Calculated properties

1. substrate-free ZrO2 film 6 cation layers thick, cut parallel to the (111) plane of the monoclinic P21/c crystal, bare, doped with 2 N for O and 1 O vacancy per 49 Å² cell, dopants in the second cation layer: r2SCAN on r2SCAN+rVV10 geometries (remark: the same calculation in r2SCAN+rVV10 missed its lab check; includes a lasting rearrangement of the host; includes a move of the O vacancy to the surface) energy change on dopant segregation from the middle of the slab (negative if energetically preferred) -0.381 eV per N
2. a free-standing (101) film of 6 cation layers cut from tetragonal (P42/nmc) Hf0.5Zr0.5O2, indexed on a 3.6 × 3.6 × 5.2 Å cell, Hf and Zr in alternate planes, with 2 H2O taken up on each face, doped with 2 N for O and 1 O vacancy per 45 Å² cell, dopants in the second cation layer at the face with the higher vacuum level before doping: LDA on r2SCAN+rVV10 geometries (remark: the same calculation in r2SCAN+rVV10 missed its lab check; includes a lasting rearrangement of the host) energy change on dopant segregation from the middle of the slab (negative if energetically preferred) -0.013 eV per N